{"formula": "BaSr7MnTi7O24", "sg": "R3m, No. 160", "xc": "r2SCAN+U", "modulus of rigidity [GPa]": 113, "Young's modulus E [GPa]": 278, "Poisson ratio": 0.23, "D_calc [g/cm^3]": 5.30, "bulk modulus [GPa]": 173, "universal anisotropy index A^U": 0.08}
{"formula": "Sr3Pd2Sn3", "sg": "Cmcm, No. 63", "xc": "r2SCAN meta-GGA", "CIELAB lightness L*": 76, "a*": -3, "color parameter b*": 3, "C*": 4}
{"formula": "ZnO", "sg": "Pbca, No. 61", "measured": "ZnO (P63mc): formation enthalpy = -348.28 kJ/mol (298.15 K)", "xc": "r2SCAN meta-GGA", "ΔH_f [eV/atom]": -1.60}
{"formula": "HfZnIn2", "sg": "P4/mmm, No. 123", "xc": "r2SCAN meta-GGA", "ΔH_f [eV/atom]": -0.20}